Calculated properties

When Mg2Pd2Sn [P4/mbm] is calculated with r²SCAN, the bare Drude plasma energy is 5.66 eV, the unscreened plasma energy (minimum over polarisation directions) is 5.46 eV, the lowest plasmon excitation energy is 11.67 eV, the LSPR quality factor −ε′/ε″ (λ = 633 nm) is 1.2, the αs (opaque sample) is 25 % and the daylight transmittance of a 10 nm film is 28 %.
We ran r²SCAN on La3RhC4 [C2/m] and found that its bare Drude plasma energy is 2.16 eV, its unscreened plasma energy (minimum over polarisation directions) is 1.84 eV, its lowest plasmon excitation energy is 12.99 eV, its LSPR quality factor −ε′/ε″ (λ = 633 nm) is 0.29, its αs (opaque sample) is 49 % and its daylight transmittance of a 10 nm film is 46 %.
We ran r²SCAN on Ba5Mg4Ga [P4/mmm] and found that its bare Drude plasma energy is 3.16 eV, its unscreened plasma energy (minimum over polarisation directions) is 2.27 eV, its lowest plasmon excitation energy is 8.54 eV, its LSPR quality factor −ε′/ε″ (λ = 633 nm) is 0.24, its αs (opaque sample) is 40 % and its daylight transmittance of a 10 nm film is 36 %.
We ran r²SCAN on La2CoB10 [Pbam] and found that its bare Drude plasma energy is 2.96 eV, its unscreened plasma energy (minimum over polarisation directions) is 2.57 eV, its lowest plasmon excitation energy is 16.74 eV, its αs (opaque sample) is 59 %, its daylight transmittance of a 10 nm film is 36 % and its bandwidth of hyperbolic dispersion is 0.00 eV.
We ran r²SCAN on Ba3Pd3Sn [Cmcm] and found that its bare Drude plasma energy is 2.21 eV, its unscreened plasma energy (minimum over polarisation directions) is 1.45 eV, its lowest plasmon excitation energy is 9.21 eV, its αs (opaque sample) is 48 %, its daylight transmittance of a 10 nm film is 37 % and its bandwidth of hyperbolic dispersion is 0.00 eV.
When Rh4SnGe3 [Pm] is calculated with r²SCAN, the bare Drude plasma energy is 4.46 eV, the unscreened plasma energy (minimum over polarisation directions) is 2.53 eV, the lowest plasmon excitation energy is 19.03 eV, the αs (opaque sample) is 48 %, the daylight transmittance of a 10 nm film is 25 % and the bandwidth of hyperbolic dispersion is 0.11 eV.
When La2Pd4GaAs3 [P-4m2] is calculated with r²SCAN, the bare Drude plasma energy is 4.07 eV, the unscreened plasma energy (minimum over polarisation directions) is 3.36 eV, the lowest plasmon excitation energy is 13.16 eV, the αs (opaque sample) is 47 %, the daylight transmittance of a 10 nm film is 34 % and the bandwidth of hyperbolic dispersion is 0.00 eV.
When AgZn5Al2 [Pbam] is calculated with r²SCAN, the bare Drude plasma energy is 9.60 eV, the unscreened plasma energy (minimum over polarisation directions) is 8.19 eV, the lowest plasmon excitation energy is 12.80 eV, the LSPR quality factor −ε′/ε″ (λ = 633 nm) is 3.6, the αs (opaque sample) is 12 % and the daylight transmittance of a 10 nm film is 25 %.
We ran r²SCAN on La2Mg15In2 [R-3m] and found that its bare Drude plasma energy is 3.01 eV, its lowest plasmon excitation energy is 10.85 eV, its LSPR quality factor −ε′/ε″ (λ = 633 nm) is 0.86, its αs (opaque sample) is 28 %, its daylight transmittance of a 10 nm film is 19 % and its bandwidth of hyperbolic dispersion is 0.00 eV.
When Ca2Cu [Pnma] is calculated with r²SCAN, the bare Drude plasma energy is 3.17 eV, the unscreened plasma energy (minimum over polarisation directions) is 2.83 eV, the lowest plasmon excitation energy is 10.03 eV, the LSPR quality factor −ε′/ε″ (λ = 633 nm) is 1.4, the αs (opaque sample) is 31 % and the daylight transmittance of a 10 nm film is 50 %.
We ran r²SCAN on YCu3Ga2 [P6_3/mmc] and found that its bare Drude plasma energy is 5.42 eV, its unscreened plasma energy (minimum over polarisation directions) is 4.19 eV, its lowest plasmon excitation energy is 14.09 eV, its LSPR quality factor −ε′/ε″ (λ = 633 nm) is 0.57, its αs (opaque sample) is 34 % and its daylight transmittance of a 10 nm film is 35 %.
We ran r²SCAN on Sc2CuB6 [Pbam] and found that its bare Drude plasma energy is 3.17 eV, its unscreened plasma energy (minimum over polarisation directions) is 2.10 eV, its lowest plasmon excitation energy is 20.07 eV, its αs (opaque sample) is 50 %, its daylight transmittance of a 10 nm film is 33 % and its bandwidth of hyperbolic dispersion is 0.00 eV.